Calculated properties

compound; system; functional; remark; result
aqueous oxidation of the Si-H bond of Si-H on the dimer of a nine-atom cage cut from Si(100) and capped with H (a cluster model of silicon) by peracetic acid; oxidation by a one-step mechanism, 1 mol dm⁻³ etchant, 3 explicit water molecules added; LC-ωPBE-D3(BJ)/SMD//B3LYP-D4; "this method missed its lab check; the change with temperature is unreliable"; log10 of the reaction rate per bond in 1/s from the Eyring equation at 80 °C with 1 M etchant -11.4
breaking of the Ga–O bond in the Ga2O3 model compound Ga(OH)2(H2O)-OGa(OH)2(H2O) by the HO2⁻ ion (its O–O bond remaining unbroken) under aqueous conditions; explicit solvation by 3 further H2O, 1 mol dm⁻³ etchant, mechanism in which the metal first coordinates the new ligand; LC-ωPBE-D3(BJ)/SMD//B3LYP-D4; "this method missed its lab check; the change with temperature is unreliable; the metal has fewer neighbors than in many solids, so may react far more easily than its film; the metal may hold too few waters; ωB97M-V's barriers on metals are below measured ones; forms with a further bridge, which can be much lower, were left out"; log10 of the reaction rate per bond in 1/s from the Eyring equation at 80 °C with 1 M etchant 6.7
the aqueous cleavage of the In-O bond of In(OH)2(H2O)-OIn(OH)2(H2O) (a cluster model of In2O3) by Cl⁻; 3 further explicit waters, etchant at 1 mol/L, a path on which the metal first binds the new group; PBE0-D3(BJ)/SMD//B3LYP-D4; "this method missed its lab check; the change with temperature is unreliable; the metal has fewer neighbors than in many solids, so may react far more easily than its film; the metal may hold too few waters; ωB97M-V's barriers on metals are below measured ones; forms with a further bridge, which can be much lower, were left out"; log10 of the reaction rate per bond in 1/s from the Eyring equation at 80 °C with 1 M etchant 7.4
the aqueous cleavage of the Si-C bond of Si(OH)F2-CH2SiH3 (a cluster model of SiC or SiCO) by H3PO4; 3 further explicit waters, etchant at 1 mol/L, associative path; r²SCAN-D4/SMD//B3LYP-D4; "this method missed its lab check; the change with temperature is unreliable"; "log10 of the reaction rate per bond in 1/s from the Eyring equation at 80 °C with 1 M etchant -10.4; log10 of the reaction rate per bond in 1/s from the Eyring equation at 160 °C with 1 M etchant -8.2"
the aqueous oxidation of the Si-Si bond of SiH2F-SiH3 (a cluster model of silicon) by H2O2 with NH3; 3 further explicit waters, etchant at 1 mol/L, its parts already together, multistep oxidation; PBE0-D3(BJ)/SMD//B3LYP-D4; "this method missed its lab check; the change with temperature is unreliable"; log10 of the Eyring rate constant per bond (s⁻¹) at 80 °C and 1 M preassociated etchant 7.9
the aqueous oxidation of the Ge-Si bond of Ge(OH)2-Si on an edge of a ten-atom cage cut from silicon and capped with H, as on a (100) face, with Si elsewhere (a cluster model of SiGe) by H2O2; 3 further explicit waters, etchant at 1 mol/L, multistep oxidation; ωB97M-V/C-PCM//B3LYP-D4; "this method missed its lab check; the change with temperature is unreliable; ωB97M-V's barriers for Ge and SiGe are far above those from measured etch rates"; log10 of the reaction rate per bond in 1/s from the Eyring equation at 80 °C with 1 M etchant -0.7
the aqueous cleavage of the Si-O bond of SiF3-OSO2OH (a cluster model of SiO2 in sulfuric acid) by water (helped by H3PO4); 3 further explicit waters, etchant at 1 mol/L, associative path; LC-ωPBE-D3(BJ)/SMD//B3LYP-D4; "this method missed its lab check; the change with temperature is unreliable; a lower path may exist"; log10 of the reaction rate per bond in 1/s from the Eyring equation at 80 °C with 1 M etchant 8.2
neutral Si–N hydrolysis of Si(NH2)3-NH2 (Si3N4 cluster model) in water; 1 extra explicit H2O, pure water with no added etchant, stepwise via adduct; LC-ωPBE-D3(BJ)/SMD//B3LYP-D4; "this method missed its lab check; the change with temperature is unreliable; ωB97M-V's Si-N barriers are far below those from measured etch rates"; "log10 of the per-bond transition state theory rate in s⁻¹ at 80 °C in pure H2O -1.2; log10 of the per-bond transition state theory rate in s⁻¹ at 160 °C in pure H2O 0.0"
Zr-O bond breaking by acid hydrolysis (H3O⁺, aqueous) in the Zr(OH)3-OZr(OH)3 cluster model of ZrO2; explicit solvation by 2 extra waters, 1 molar etchant, hydrolytic mechanism; ωB97M-V/C-PCM//B3LYP-D4; "this method missed its lab check; the change with temperature is unreliable; the metal has fewer neighbors than in many solids, so may react far more easily than its film; the metal may hold too few waters; ωB97M-V's barriers on metals are below measured ones; forms with a further bridge, which can be much lower, were left out"; "log10 of the reaction rate per bond in 1/s from the Eyring equation at 80 °C with 1 M etchant 3.9; log10 of the reaction rate per bond in 1/s from the Eyring equation at 160 °C with 1 M etchant 5.6"
the aqueous cleavage of the Si-O bond of SiH3-OH by F⁻; 3 further explicit waters, etchant at 1 mol/L, associative path; r²SCAN-D4/SMD//B3LYP-D4; "this method missed its lab check; rough, as its top isn't a saddle"; log10 of the reaction rate per bond in 1/s from the Eyring equation at 25 °C with 1 M etchant -0.7
Si-O bond breaking by F⁻(aq) in SiO2 modeled as a Si(OH)2F-OSiH3 cluster; without additional explicit water molecules, etchant 1 mol L⁻¹, associative route; ωB97M-V/C-PCM//B3LYP-D4; "this method missed its lab check; the change with temperature is unreliable; with so few waters the barrier may be far off"; log10 of the reaction rate per bond in 1/s from the Eyring equation at 80 °C with 1 M etchant 2.9
the aqueous oxidation of the Si-Si bond of SiHF-Si on an edge of a ten-atom cage cut from silicon and capped with H, as on a (100) face (a cluster model of silicon) by H2O2 with NH3; 3 further explicit waters, etchant at 1 mol/L, its parts already together, multistep oxidation; r²SCAN-D4/SMD//B3LYP-D4; "this method missed its lab check; the change with temperature is unreliable"; log10 of the Eyring rate constant per bond (s⁻¹) at 80 °C and 1 M preassociated etchant 7.6